| compound | symmetry | system | method | remark | result |
|---|---|---|---|---|---|
| SiGe | F-43m | recoiling Si atom, bonded to 4 Ge, 144-atom cell at 0 K, kicked along [0.34 0.92 -1], 49° from pointing at a bonded neighbour, on a line that passes 1.0 Å from the Si atom 3.8 Å ahead, one trajectory after a recoil of 10.9 eV | r²SCAN molecular dynamics | - | potential energy over the perfect crystal's (at 3.92 fs) 0.62 eV; potential energy over the perfect crystal's (at 5.26 fs) 1.05 eV; potential energy over the perfect crystal's (at 8.03 fs) 2.06 eV; potential energy over the perfect crystal's (at 10.97 fs) 3.05 eV; potential energy over the perfect crystal's (at 17.36 fs) 3.81 eV; potential energy over the perfect crystal's (at 25.86 fs) 4.39 eV |
| Si | #227 | Si recoil, struck atom bonded to 4 Si, 20.6 eV transferred, single event, 144 atoms per cell, 0 K, initial momentum along [1 0.28 0.54], 26° off the direction to a bonded atom, Si lying 2.1 Å downrange at a lateral offset of 1.0 Å | RPBE on r²SCAN geometries | not checked against measurements | potential energy over the perfect crystal's (at the trajectory's highest frame) 16.00 eV |
| O2Si | - | O recoil, alpha-quartz lattice, 180-atom simulation box at 0 K, single 22.6 eV recoil event along [-0.02 0.02 0.01 -1] from a site 2-fold coordinated by Si, 43° off head-on with a bonded neighbor, Si atom 1.2 Å along and 1.1 Å off the launch line | r²SCAN molecular dynamics | - | potential energy over the perfect crystal's (at 2.73 fs) 3.03 eV; potential energy over the perfect crystal's (at 4.1 fs) 5.51 eV; potential energy over the perfect crystal's (at 5.55 fs) 6.25 eV; potential energy over the perfect crystal's (at 8.76 fs) 6.21 eV; potential energy over the perfect crystal's (at 12.19 fs) 8.90 eV; potential energy over the perfect crystal's (at 19.08 fs) 11.96 eV |
| AlN | #186 | N recoil, wurtzite, coordinated by 4 Al, 192-atom supercell at 0 K, recoil direction about 3° from [000-1] and 3° from the direction to a bonded neighbor, impact parameter 0.1 Å with the Al atom 1.9 Å ahead, single trajectory at a recoil energy of 117 eV | r2SCAN meta-GGA | not checked against measurements | potential energy over the perfect crystal's (at the trajectory's highest frame) 79.09 eV |
| Si3N4 | - | recoiling Si atom, β-Si3N4 structure, bonded to 4 N, 182-atom cell at 0 K, kicked about 3° off the line of one of its bonds, towards that neighbour, 3° from pointing at a bonded neighbour, 90° from the c axis, on a line that passes 0.1 Å from the N atom 1.7 Å ahead, one trajectory after a recoil of 22.6 eV | RPBE on r²SCAN geometries | not checked against measurements | potential energy over the perfect crystal's (at the trajectory's highest frame) 15.48 eV |
| HfO2 | - | O recoil, monoclinic baddeleyite structure, axes a < b < c, β = 99°, bonded to 4 Hf, 192-atom cell at 0 K, kicked along [1 0.07 0.37], 61° from pointing at a bonded neighbour, on a line that passes 0.9 Å from the O atom 2.8 Å ahead, one trajectory after a recoil of 27.1 eV | r2SCAN meta-GGA | not checked against measurements | potential energy over the perfect crystal's (at the trajectory's highest frame) 20.52 eV |
| SiC | P63mc | recoiling Si atom, 4H polytype, on one of the polytype's inequivalent sites, bonded to 4 C, 192-atom cell at 0 K, kicked about 3° off [10-10], 17° from pointing at a bonded neighbour, on a line that passes 0.5 Å from the C atom 1.8 Å ahead, one trajectory after a recoil of 24.8 eV | r²SCAN molecular dynamics | - | potential energy over the perfect crystal's (at 3.45 fs) 3.58 eV; potential energy over the perfect crystal's (at 5.19 fs) 7.84 eV; potential energy over the perfect crystal's (at 8.02 fs) 9.53 eV; potential energy over the perfect crystal's (at 10.78 fs) 8.98 eV; potential energy over the perfect crystal's (at 16.79 fs) 14.42 eV; potential energy over the perfect crystal's (at 24.45 fs) 19.16 eV |
| MgO | #225 | O recoil, 24.8 eV PKA bonded to 6 Mg, 184-atom supercell, 0 K, recoil along [-0.24 -0.73 1], 37° from the direction to a bonded neighbor, impact parameter 0.7 Å relative to the O atom 2.9 Å ahead, single trajectory | r2SCAN meta-GGA | not checked against measurements | potential energy over the perfect crystal's (at the trajectory's highest frame) 19.30 eV |
| Al2O3 | - | Al recoil, structure: corundum, PKA coordination: 6 O, cell: 190 atoms, temperature: 0 K, recoil angle to [10-10]: ~3°, angle from head-on to a bonded neighbor: 37°, impact parameter: 0.6 Å (Al atom 2.7 Å ahead), recoil energy: 88.7 eV, one trajectory | r2SCAN meta-GGA | not checked against measurements | potential energy over the perfect crystal's (at the trajectory's highest frame) 58.09 eV |
| Ge | #227 | Ge recoil, struck atom bonded to 4 Ge, 13.1 eV transferred, single event, 144 atoms per cell, 0 K, initial momentum along [-1 -0.48 0.9], 16° off the direction to a bonded atom, Ge lying 2.4 Å downrange at a lateral offset of 0.7 Å | PBEsol on r²SCAN geometries | not checked against measurements | potential energy over the perfect crystal's (at the trajectory's highest frame) 9.43 eV |